Computed values

(0 0 1)-oriented LaCuGa3 surface [I4mm], La termination above Ga and, on the other side, Cu termination above 2 Ga / DFT (r2SCAN) / surface energy γ̄ (mean of top and bottom surfaces) 1.37 J m⁻² / mean direction-averaged surface stress (tensile positive) 0.5 N/m
Zn2In2S5 [R3m], sulfur vacancy, site 3a at 0 0 0.95, in the growth that favours it most / r2SCAN+rVV10 with HSE06 band edges (remark: further charges may be stable; The perfect crystal gains by a distortion that a defect or a carrier set off in another calculation, so it is probably unstable at 0 K, and these numbers are for the undistorted form) / formation energy (charge +2, Fermi level at VBM) 1.08 eV / formation energy (charge +1, Fermi level at VBM) 1.51 eV / formation energy (charge 0, Fermi level at VBM) 1.56 eV
(1 0 0)-oriented LiTbO2 surface [Pnma], O termination above Li / DFT (r2SCAN) / surface formation energy 1.43 J m⁻²
(1 0 0)-oriented Nb6InSb surface [Pm-3], half a layer of Nb2Sb termination above Nb / DFT (r2SCAN) / work function Φ 4.05 eV
3R-MoSeS, selenium vacancy, in the growth that favours it most / r2SCAN+rVV10 with HSE06 band edges / defect formation energy E^f for a mid-gap Fermi level 1.56 eV
chalcopyrite MgGeP2, magnesium vacancy / r2SCAN with HSE06 band edges / number of unpaired electrons per defect of charge -2 0.00
AlN [Fm-3m], aluminum vacancy, in the growth that favours it most / r2SCAN with HSE06 band edges (remark: further charges may be stable) / defect formation energy E^f for a mid-gap Fermi level 0.36 eV
(11-20)-oriented Sr4NiO6 surface [R-3c], 2 Sr termination above 2 O / r2SCAN+U / outward relaxation of surface Sr atoms relative to the slab center -0.20 angstrom
(0001)-oriented NdCuSi surface [P63/mmc], half a layer of Nd termination above CuSi / DFT (r2SCAN) / mean tensile surface stress (τ11 + τ22)/2 0.2 N/m
PtVS4 [P1] / r2SCAN+rVV10 / exfoliation energy 20.6 meV/Å^2 / layer exfoliation energy (ΔE_exf) 68 meV/atom / exfoliation energy from a more stable stacking 21.1 meV/Å^2
Ag2MgGeS4 [Pmn21], (110) surface, ending in Mg over S / DFT (r2SCAN) / mean tensile surface stress (τ11 + τ22)/2 -0.2 N/m
Ba2GeSb4S10 [P42/mbc], substitutional lanthanum on the barium site, in the growth that favours it most / r2SCAN+rVV10 with HSE06 band edges (remark: further charges may be stable) / formation energy (charge +1, Fermi level at VBM) -0.67 eV / formation energy (charge -1, Fermi level at VBM) 2.15 eV
AgTe2Se3 [I4/mmm] / r2SCAN+rVV10 / monolayer thickness t (top to bottom atomic plane) 5.57 angstrom / relaxation strain of the exfoliated layer 0.4 % / bulk layer spacing d 9.13 angstrom / distance of closest approach between atoms of different layers 3.66 angstrom
HfSiO4 [I41/amd], vacancy of Si next to interstitial H / hybrid DFT (HSE06) / metastable (-1/-2) charge transition level above the VBM 2.50 eV / metastable (-1/-2) charge transition level below the CBM 4.74 eV / metastable (-2/-3) charge transition level above the VBM 2.64 eV / metastable (-2/-3) charge transition level below the CBM 4.60 eV
(1 0 1)-oriented Ba2PtO3 surface [Immm], Ba termination above O / DFT (r2SCAN) (remark: The ionisation energy lies outside the usual range, so it may be wrong) / outward relaxation of surface Ba atoms relative to the slab center -0.15 angstrom
NdBi2O4Br [P4/mmm], oxygen vacancy / DD-RSH-CAM (remark: further charges may be stable; 4f levels left out) / (+2/+1) charge transition level above the VBM 2.65 eV / (+2/+1) charge transition level below the CBM 0.02 eV / (+1/0) charge transition level above the VBM 2.67 eV / (+1/0) charge transition level below the CBM 0.00 eV
(1 0 0)-oriented SrTi4O8 surface [P-1], 2 O termination above SrTi2, from the bulk band edges / r2SCAN+U / ionisation energy 3.93 eV
(0001)-oriented Ag6MnF12 surface [R-3], 3 F termination above 3 F and 3 Ag / DFT (r2SCAN) / outward relaxation of surface F atoms relative to the slab center -0.12 angstrom
(11-20)-oriented YBi2ScO6 surface [R3], O termination above O and O, from the bulk band edges / DFT (r2SCAN) / ionisation energy 6.45 eV
orthorhombic YF3, hydrogen interstitial, in the growth that favours it most / r2SCAN with HSE06 band edges / formation energy (charge +1, Fermi level at VBM) -3.25 eV / formation energy (charge 0, Fermi level at VBM) 4.05 eV / formation energy (charge -1, Fermi level at VBM) 9.80 eV
Sr2SnS4 [Ama2], substitutional fluorine on the sulfur site, site 4b at 0.25 0.07 0.81 / r2SCAN+rVV10 with HSE06 band edges / emission bandwidth at room temperature for hole capture by a center of charge -1 0.51 eV
CuGaTeS [Cc], tellurium vacancy, in the growth that favours it most / r2SCAN with HSE06 band edges (remark: further charges may be stable) / formation energy (charge +2, Fermi level at VBM) 1.32 eV / formation energy (charge +1, Fermi level at VBM) 2.17 eV / formation energy (charge 0, Fermi level at VBM) 1.81 eV / formation energy (charge -1, Fermi level at VBM) 3.02 eV / formation energy (charge -2, Fermi level at VBM) 4.06 eV / formation energy (charge -3, Fermi level at VBM) 6.24 eV
(0 0 1)-oriented BaMg4Zn surface [Pmma], Ba termination above 2 Mg / DFT (r2SCAN) / surface formation energy 0.54 J m⁻²
Ti0.375Cd0.625S [P63mc], chemically disordered alloy / hybrid DFT (HSE06) (remark: The cell didn't keep the structure that is given, since its atoms moved up to 1.2 Å from their sites, so its values are those of a distorted form) / theoretical energy band gap 0.85 eV